First-principles data

When CO adsorbed on Ru(0001) precovered with 5.9 N per nm² (1.02 nm² cell) is calculated with rev-vdW-DF2, the shortest bond from adsorbate C to surface Ru is 1.91 Å and the C-O bond length within the adsorbate is 1.15 Å.